First-principles data

Q: What does PBEsol+D3(BJ) give for K2CdSnS4 [No. 121] (at 6 GPa)?
A: The computed minimum vertical band gap is 2.300 eV.